r2SCAN+rVV10 run on cubic BaF2 (110) covered by cubic CoSi (110), fit 2 finished: minimum distance across the interface d_min = 1.74 Å, interface dipole (ID) = 2.63 eV
r2SCAN+rVV10 run on tetragonal Cu2CdSiTe4 (001) covered by monoclinic Ir4Si5 (001) finished: minimum distance across the interface d_min = 2.37 Å, interface dipole (ID) = 0.783 eV